Compound	Space group	System	Functional	Result
realgar (tetraarsenic tetrasulfide)	No. 14	phosphorus substitutional on sulfur (PS)	r2SCAN+rVV10, against HSE06's band edges	defect's deepest level, from the nearer band edge 0.80 eV; defect's donor level, below the conduction-band bottom 1.70 eV; dopant acceptor level above the valence-band top 0.80 eV
gallium aluminum nitride (GaAl₃N₄)	No. 6	bands: hse06, direction: fastest, kelvin: 300, field: 100, length: 50	ensemble Monte Carlo (on r2SCAN's valleys corrected by HSE06)	maximum drift velocity of electrons 2.67 10⁷ cm/s; field at which electrons reach 90% of their maximum velocity 240 kV/cm; field at the electrons' peak velocity 370 kV/cm; fall of the electrons' velocity between the field of its maximum and twice that field 26 %; drift velocity of electrons at 100 kV/cm 1.91 10⁷ cm/s; mean energy of electrons at 100 kV/cm 0.079 eV